First-principles data

Ti3Mn3Ge2Si in P-62m by r2SCAN => ω_p 2.09 eV, root mean square (RMS) electron velocity on the Fermi surface 2.42 ×10⁵ m/s, product of electrical resistivity ρ and carrier mean free path λ 31.5 ×10⁻¹⁶ Ω m², minimum plasma frequency 1.40 eV, plasma frequency along the direction where it is highest 3.02 eV, resistivity–mean free path product along the best axis 16.4 ×10⁻¹⁶ Ω m²
CaPd2Au in P4/mmm by r2SCAN => ω_p 5.29 eV, root mean square (RMS) electron velocity on the Fermi surface 8.12 ×10⁵ m/s, product of electrical resistivity ρ and carrier mean free path λ 15.3 ×10⁻¹⁶ Ω m², minimum plasma frequency 5.09 eV, plasma frequency along the direction where it is highest 5.67 eV, resistivity–mean free path product along the best axis 14.5 ×10⁻¹⁶ Ω m²
MgRhCu2 in P4/mmm by r2SCAN => ω_p 5.60 eV, root mean square (RMS) electron velocity on the Fermi surface 5.42 ×10⁵ m/s, product of electrical resistivity ρ and carrier mean free path λ 9.35 ×10⁻¹⁶ Ω m², minimum plasma frequency 5.38 eV, plasma frequency along the direction where it is highest 5.71 eV, resistivity–mean free path product along the best axis 9.16 ×10⁻¹⁶ Ω m²
DyFe2Ge2 in I4/mmm by r2SCAN => ω_p 3.95 eV, root mean square (RMS) electron velocity on the Fermi surface 5.73 ×10⁵ m/s, product of electrical resistivity ρ and carrier mean free path λ 20.0 ×10⁻¹⁶ Ω m², minimum plasma frequency 3.73 eV, plasma frequency along the direction where it is highest 4.36 eV, resistivity–mean free path product along the best axis 19.0 ×10⁻¹⁶ Ω m²
Hf2PtZn in P4/mmm by r2SCAN => ω_p 4.75 eV, root mean square (RMS) electron velocity on the Fermi surface 4.88 ×10⁵ m/s, product of electrical resistivity ρ and carrier mean free path λ 11.0 ×10⁻¹⁶ Ω m², minimum plasma frequency 4.39 eV, plasma frequency along the direction where it is highest 4.93 eV, resistivity–mean free path product along the best axis 10.2 ×10⁻¹⁶ Ω m²
Hg3Bi4Sb2 in P-1 by r²SCAN+rVV10 => ω_p 3.78 eV, root mean square (RMS) electron velocity on the Fermi surface 7.68 ×10⁵ m/s, product of electrical resistivity ρ and carrier mean free path λ 29.1 ×10⁻¹⁶ Ω m², minimum plasma frequency 2.31 eV, plasma frequency along the direction where it is highest 4.66 eV, resistivity–mean free path product along the best axis 19.6 ×10⁻¹⁶ Ω m²
ScTaPt2 in Amm2 by r2SCAN => ω_p 3.57 eV, root mean square (RMS) electron velocity on the Fermi surface 3.61 ×10⁵ m/s, product of electrical resistivity ρ and carrier mean free path λ 15.1 ×10⁻¹⁶ Ω m², minimum plasma frequency 2.58 eV, plasma frequency along the direction where it is highest 4.85 eV, resistivity–mean free path product along the best axis 9.05 ×10⁻¹⁶ Ω m²
Rh2Pt3Sn in Fddd by r2SCAN => ω_p 3.90 eV, root mean square (RMS) electron velocity on the Fermi surface 3.16 ×10⁵ m/s, product of electrical resistivity ρ and carrier mean free path λ 12.3 ×10⁻¹⁶ Ω m², minimum plasma frequency 3.78 eV, plasma frequency along the direction where it is highest 4.01 eV, resistivity–mean free path product along the best axis 11.9 ×10⁻¹⁶ Ω m²
Fe2Ni5Ir in Pbam by r2SCAN => ω_p 4.53 eV, root mean square (RMS) electron velocity on the Fermi surface 4.54 ×10⁵ m/s, product of electrical resistivity ρ and carrier mean free path λ 13.4 ×10⁻¹⁶ Ω m², minimum plasma frequency 4.25 eV, plasma frequency along the direction where it is highest 4.80 eV, resistivity–mean free path product along the best axis 11.4 ×10⁻¹⁶ Ω m²
Y4SiN3 in P63/mmc by r2SCAN => ω_p 3.09 eV, root mean square (RMS) electron velocity on the Fermi surface 6.65 ×10⁵ m/s, product of electrical resistivity ρ and carrier mean free path λ 35.6 ×10⁻¹⁶ Ω m², minimum plasma frequency 1.33 eV, plasma frequency along the direction where it is highest 3.66 eV, resistivity–mean free path product along the best axis 25.7 ×10⁻¹⁶ Ω m²
In4Sn5 in C2/m by r2SCAN => ω_p 7.66 eV, root mean square (RMS) electron velocity on the Fermi surface 12.2 ×10⁵ m/s, product of electrical resistivity ρ and carrier mean free path λ 11.0 ×10⁻¹⁶ Ω m², minimum plasma frequency 5.42 eV, plasma frequency along the direction where it is highest 8.63 eV, resistivity–mean free path product along the best axis 9.10 ×10⁻¹⁶ Ω m²
ZrMn2C2 in P-3m1 by r2SCAN => ω_p 4.02 eV, root mean square (RMS) electron velocity on the Fermi surface 4.25 ×10⁵ m/s, product of electrical resistivity ρ and carrier mean free path λ 13.3 ×10⁻¹⁶ Ω m², minimum plasma frequency 2.43 eV, plasma frequency along the direction where it is highest 4.61 eV, resistivity–mean free path product along the best axis 10.2 ×10⁻¹⁶ Ω m²
CaAu2Ga in R-3m by r2SCAN => ω_p 6.83 eV, root mean square (RMS) electron velocity on the Fermi surface 10.1 ×10⁵ m/s, product of electrical resistivity ρ and carrier mean free path λ 11.1 ×10⁻¹⁶ Ω m², minimum plasma frequency 4.51 eV, plasma frequency along the direction where it is highest 7.73 eV, resistivity–mean free path product along the best axis 9.08 ×10⁻¹⁶ Ω m²
Ta6Mn5Fe in Immm by r2SCAN => ω_p 3.38 eV, root mean square (RMS) electron velocity on the Fermi surface 3.61 ×10⁵ m/s, product of electrical resistivity ρ and carrier mean free path λ 19.2 ×10⁻¹⁶ Ω m², minimum plasma frequency 3.34 eV, plasma frequency along the direction where it is highest 3.44 eV, resistivity–mean free path product along the best axis 17.7 ×10⁻¹⁶ Ω m²
Ba2MgZn3Al4 in P-4m2 by r2SCAN => ω_p 4.72 eV, root mean square (RMS) electron velocity on the Fermi surface 6.86 ×10⁵ m/s, product of electrical resistivity ρ and carrier mean free path λ 15.6 ×10⁻¹⁶ Ω m², minimum plasma frequency 4.27 eV, plasma frequency along the direction where it is highest 4.93 eV, resistivity–mean free path product along the best axis 13.9 ×10⁻¹⁶ Ω m²
Mg11Pd4In9 in Cmmm by r2SCAN => ω_p 5.00 eV, root mean square (RMS) electron velocity on the Fermi surface 8.25 ×10⁵ m/s, product of electrical resistivity ρ and carrier mean free path λ 17.6 ×10⁻¹⁶ Ω m², minimum plasma frequency 4.24 eV, plasma frequency along the direction where it is highest 6.22 eV, resistivity–mean free path product along the best axis 12.8 ×10⁻¹⁶ Ω m²
Cu2NiSe4 in P-1 by r2SCAN => ω_p 3.88 eV, root mean square (RMS) electron velocity on the Fermi surface 4.58 ×10⁵ m/s, product of electrical resistivity ρ and carrier mean free path λ 16.2 ×10⁻¹⁶ Ω m², minimum plasma frequency 2.51 eV, plasma frequency along the direction where it is highest 5.03 eV, resistivity–mean free path product along the best axis 10.3 ×10⁻¹⁶ Ω m²
Fe2Rh3Pd3 in Pmmm by r2SCAN => ω_p 5.46 eV, root mean square (RMS) electron velocity on the Fermi surface 4.42 ×10⁵ m/s, product of electrical resistivity ρ and carrier mean free path λ 8.64 ×10⁻¹⁶ Ω m², minimum plasma frequency 5.02 eV, plasma frequency along the direction where it is highest 5.79 eV, resistivity–mean free path product along the best axis 7.59 ×10⁻¹⁶ Ω m²
Sc5MgZr2 in P-1 by r2SCAN => ω_p 1.64 eV, root mean square (RMS) electron velocity on the Fermi surface 1.48 ×10⁵ m/s, product of electrical resistivity ρ and carrier mean free path λ 28.9 ×10⁻¹⁶ Ω m², minimum plasma frequency 1.06 eV, plasma frequency along the direction where it is highest 2.36 eV, resistivity–mean free path product along the best axis 14.4 ×10⁻¹⁶ Ω m²
La3Au4Ga7 in C2/m by r2SCAN => ω_p 3.51 eV, root mean square (RMS) electron velocity on the Fermi surface 5.19 ×10⁵ m/s, product of electrical resistivity ρ and carrier mean free path λ 22.1 ×10⁻¹⁶ Ω m², minimum plasma frequency 2.91 eV, plasma frequency along the direction where it is highest 4.01 eV, resistivity–mean free path product along the best axis 16.1 ×10⁻¹⁶ Ω m²
Pt7Zn12 in Pbam by r2SCAN => ω_p 5.71 eV, root mean square (RMS) electron velocity on the Fermi surface 8.73 ×10⁵ m/s, product of electrical resistivity ρ and carrier mean free path λ 13.9 ×10⁻¹⁶ Ω m², minimum plasma frequency 5.64 eV, plasma frequency along the direction where it is highest 5.77 eV, resistivity–mean free path product along the best axis 13.1 ×10⁻¹⁶ Ω m²
Ag3TiF8 in C222 by r2SCAN => ω_p 0.68 eV, root mean square (RMS) electron velocity on the Fermi surface 0.88 ×10⁵ m/s, product of electrical resistivity ρ and carrier mean free path λ 105 ×10⁻¹⁶ Ω m², minimum plasma frequency 0.19 eV, plasma frequency along the direction where it is highest 0.86 eV, resistivity–mean free path product along the best axis 66.8 ×10⁻¹⁶ Ω m²
Zr2Pt3Ga5 in Cmc21 by r2SCAN => ω_p 3.39 eV, root mean square (RMS) electron velocity on the Fermi surface 4.39 ×10⁵ m/s, product of electrical resistivity ρ and carrier mean free path λ 20.1 ×10⁻¹⁶ Ω m², minimum plasma frequency 1.67 eV, plasma frequency along the direction where it is highest 5.07 eV, resistivity–mean free path product along the best axis 9.51 ×10⁻¹⁶ Ω m²
Ti4GaSnC2 in P-6m2 by r2SCAN => ω_p 3.73 eV, root mean square (RMS) electron velocity on the Fermi surface 4.95 ×10⁵ m/s, product of electrical resistivity ρ and carrier mean free path λ 17.9 ×10⁻¹⁶ Ω m², minimum plasma frequency 2.80 eV, plasma frequency along the direction where it is highest 4.12 eV, resistivity–mean free path product along the best axis 14.5 ×10⁻¹⁶ Ω m²
HoGa3 in P63/mmc by r2SCAN => ω_p 5.04 eV, root mean square (RMS) electron velocity on the Fermi surface 8.39 ×10⁵ m/s, product of electrical resistivity ρ and carrier mean free path λ 17.3 ×10⁻¹⁶ Ω m², minimum plasma frequency 4.66 eV, plasma frequency along the direction where it is highest 5.72 eV, resistivity–mean free path product along the best axis 14.2 ×10⁻¹⁶ Ω m²
CrMnCo2 in P4/mmm by r2SCAN => ω_p 4.14 eV, root mean square (RMS) electron velocity on the Fermi surface 3.44 ×10⁵ m/s, product of electrical resistivity ρ and carrier mean free path λ 11.3 ×10⁻¹⁶ Ω m², minimum plasma frequency 4.06 eV, plasma frequency along the direction where it is highest 4.30 eV, resistivity–mean free path product along the best axis 9.50 ×10⁻¹⁶ Ω m²
BaFeCoAs2 in I-4m2 by r2SCAN => ω_p 1.55 eV, root mean square (RMS) electron velocity on the Fermi surface 2.26 ×10⁵ m/s, product of electrical resistivity ρ and carrier mean free path λ 49.5 ×10⁻¹⁶ Ω m², minimum plasma frequency 1.52 eV, plasma frequency along the direction where it is highest 1.59 eV, resistivity–mean free path product along the best axis 46.9 ×10⁻¹⁶ Ω m²
Mg4RhPdSi2 in P-6m2 by r2SCAN => ω_p 4.97 eV, root mean square (RMS) electron velocity on the Fermi surface 9.69 ×10⁵ m/s, product of electrical resistivity ρ and carrier mean free path λ 19.7 ×10⁻¹⁶ Ω m², minimum plasma frequency 0.89 eV, plasma frequency along the direction where it is highest 6.05 eV, resistivity–mean free path product along the best axis 13.3 ×10⁻¹⁶ Ω m²
Ti3Mo2Si3 in Amm2 by r2SCAN => ω_p 2.01 eV, root mean square (RMS) electron velocity on the Fermi surface 2.02 ×10⁵ m/s, product of electrical resistivity ρ and carrier mean free path λ 27.2 ×10⁻¹⁶ Ω m², minimum plasma frequency 1.63 eV, plasma frequency along the direction where it is highest 2.58 eV, resistivity–mean free path product along the best axis 17.7 ×10⁻¹⁶ Ω m²
Pt3Ge2Si2 in C2/m by r2SCAN => ω_p 4.74 eV, root mean square (RMS) electron velocity on the Fermi surface 7.66 ×10⁵ m/s, product of electrical resistivity ρ and carrier mean free path λ 17.3 ×10⁻¹⁶ Ω m², minimum plasma frequency 3.48 eV, plasma frequency along the direction where it is highest 6.11 eV, resistivity–mean free path product along the best axis 10.6 ×10⁻¹⁶ Ω m²
Ni2RhIr2 in P-3m1 by r2SCAN => ω_p 6.56 eV, root mean square (RMS) electron velocity on the Fermi surface 4.43 ×10⁵ m/s, product of electrical resistivity ρ and carrier mean free path λ 5.94 ×10⁻¹⁶ Ω m², minimum plasma frequency 4.90 eV, plasma frequency along the direction where it is highest 7.25 eV, resistivity–mean free path product along the best axis 5.07 ×10⁻¹⁶ Ω m²
NiAuF in Cmc21 by r2SCAN => ω_p 2.05 eV, root mean square (RMS) electron velocity on the Fermi surface 2.73 ×10⁵ m/s, product of electrical resistivity ρ and carrier mean free path λ 35.8 ×10⁻¹⁶ Ω m², minimum plasma frequency 0.93 eV, plasma frequency along the direction where it is highest 3.00 eV, resistivity–mean free path product along the best axis 18.5 ×10⁻¹⁶ Ω m²